First-principles data

Pd₂₀Te₇(101̄1) [R3̄] grown on AlN(101̄0) [P6₃mc]; r2SCAN+rVV10; shortest interatomic distance across the interface 2.11 Å; interface dipole potential step ΔV 0.48 eV
I4/mmm MoSi2(001) on Fdd2 PtF4(110); r2SCAN+rVV10; shortest interatomic distance across the interface 1.59 Å; interface dipole potential step ΔV -4.06 eV
Pd(110) [Fm3̄m] grown on La₂Zr₂O₇(110) [Fd3̄m]; r2SCAN+rVV10; shortest interatomic distance across the interface 2.02 Å; interface dipole potential step ΔV 1.36 eV
I41/amd Mo2N(100) on R-3m Bi4Te3(10-14); r2SCAN+rVV10; shortest interatomic distance across the interface 2.68 Å; interface dipole potential step ΔV -0.08 eV
R-3c Al6Ge5(11-20) on Fd-3m Si(111); r2SCAN+rVV10; shortest interatomic distance across the interface 2.37 Å
MgRh₂O₄(110) [Fd3̄m] grown on CrSi₂(101̄0) [P6₂22]; r2SCAN+rVV10; shortest interatomic distance across the interface 1.62 Å
LaMg₃(100) [Fm3̄m] grown on RuSi(100) [P2₁3]; r2SCAN+rVV10; shortest interatomic distance across the interface 2.42 Å; interface dipole potential step ΔV -1.50 eV
TiSi(110) [Pnma] grown on AgGaTe₂(110) [I4̄2d]; r2SCAN+rVV10; shortest interatomic distance across the interface 2.51 Å; interface dipole potential step ΔV -0.54 eV
Ir₂Si(010) [Pnma] grown on ZnS(110) [F4̄3m]; r2SCAN+rVV10; shortest interatomic distance across the interface 2.36 Å; interface dipole potential step ΔV 0.03 eV
ZrTe₅(010) [Cmcm] grown on InSe(0001) [R3m]; r2SCAN+rVV10; shortest interatomic distance across the interface 3.78 Å; interface dipole potential step ΔV -0.12 eV
P-3m1 PdTe2(0001) on Fdd2 TiP2S6(110); r2SCAN+rVV10; shortest interatomic distance across the interface 3.06 Å; interface dipole potential step ΔV -0.61 eV
HfSiS(001) [P4/nmm] grown on GaAs(100) [F4̄3m]; r2SCAN+rVV10; shortest interatomic distance across the interface 2.65 Å; interface dipole potential step ΔV -0.13 eV
Bi₄Se₃(0001) [R3̄m] grown on CaCN₂(011̄2) [R3̄m]; r2SCAN+rVV10; shortest interatomic distance across the interface 3.15 Å; interface dipole potential step ΔV 0.23 eV
Ti₂InN(101̄0) [P6₃/mmc] grown on Ag₂GeS₃(100) [Cmc2₁]; r2SCAN+rVV10; shortest interatomic distance across the interface 2.40 Å; interface dipole potential step ΔV -0.97 eV
R-3m PtCoO2(01-12) on F-43m SiGe(110); r2SCAN+rVV10; shortest interatomic distance across the interface 1.73 Å; interface dipole potential step ΔV 0.36 eV
ZnGeAs₂(100) [I4̄2d] grown on ZnSnAs₂(100) [I4̄2d], coincidence cell 3; r2SCAN+rVV10; shortest interatomic distance across the interface 2.41 Å
PtAl(100) [P2₁3] grown on CaO(100) [Fm3̄m]; r2SCAN+rVV10; shortest interatomic distance across the interface 1.93 Å; interface dipole potential step ΔV 2.99 eV
P6/mmm NbAu2(11-20) on F-43m GaN(110); r2SCAN+rVV10; shortest interatomic distance across the interface 1.95 Å; interface dipole potential step ΔV 0.47 eV
P63/mmc NbSe2(0001) on R-3m CuGaO2(01-12); r2SCAN+rVV10; shortest interatomic distance across the interface 2.95 Å; interface dipole potential step ΔV 0.75 eV
I4/mmm TiAl3(112) on Cm ScAl3N4(010) [wurtzite (11-20)]; r2SCAN+rVV10; shortest interatomic distance across the interface 1.93 Å; interface dipole potential step ΔV 1.43 eV
Ga(111) [Cmce] grown on TaN(112̄0) [P6̄2m]; r2SCAN+rVV10; shortest interatomic distance across the interface 1.95 Å
Ta₂Si(112) [I4/mcm] grown on Ga₂O₃(0001) [R3̄c]; r2SCAN+rVV10; shortest interatomic distance across the interface 2.15 Å; interface dipole potential step ΔV 0.07 eV
Mo(100) [Im3̄m] grown on La₂SiO₅(010) [P2₁/c]; r2SCAN+rVV10; shortest interatomic distance across the interface 2.14 Å; interface dipole potential step ΔV 1.20 eV
Fm-3m Ag(110) on Fddd RuAl2(001); r2SCAN+rVV10; shortest interatomic distance across the interface 2.48 Å; interface dipole potential step ΔV -0.39 eV
V₂AlC(0001) [P6₃/mmc] grown on GeSe(100) [Pnma]; r2SCAN+rVV10; shortest interatomic distance across the interface 2.42 Å; interface dipole potential step ΔV 1.27 eV
Pd(111) [Fm3̄m] grown on NiF₂(101) [P4₂/mnm]; r2SCAN+rVV10; shortest interatomic distance across the interface 2.23 Å; interface dipole potential step ΔV -0.44 eV
HfW₂(110) [Fd3̄m] grown on Dy₂O₃(110) [Ia3̄]; r2SCAN+rVV10; shortest interatomic distance across the interface 1.94 Å; interface dipole potential step ΔV 1.82 eV
Pm-3m HfIr3(100) on I-42m Cu2CdSnS4(001); r2SCAN+rVV10; shortest interatomic distance across the interface 2.38 Å; interface dipole potential step ΔV -0.03 eV
Mo(110) [Im3̄m] grown on SnSe(010) [Cmcm]; r2SCAN+rVV10; shortest interatomic distance across the interface 2.54 Å; interface dipole potential step ΔV 0.32 eV
CuAlTe₂(001) [I4̄2d] grown on GaP(100) [F4̄3m]; r2SCAN+rVV10; shortest interatomic distance across the interface 2.23 Å
Rb₂PtC₂(101̄0) [P3̄m1] grown on BaAu₂P₄(001) [Fddd]; r2SCAN+rVV10; shortest interatomic distance across the interface 2.36 Å
Ru₄Si₃(001) [Pnma] grown on MgGeP₂(110) [I4̄2d]; r2SCAN+rVV10; shortest interatomic distance across the interface 2.27 Å; interface dipole potential step ΔV 0.07 eV